Computed values

Compound  Theory  Remark  Result
the reaction CH2CCHCCH* → CH2CCH* + CHC* on Al-terminated RuAl(100)  optB88-vdW//rev-vdW-DF2  not checked against measurements  ΔE of reaction with adsorbates at infinite separation 0.42 eV
reaction MoH(CO)₃(g) → MoH(CO)₂(g) + CO(g)  PBE0-D3(BJ)//ωB97X-D3(BJ)  not checked against measurements  bond dissociation energy at 0 K 1.65 eV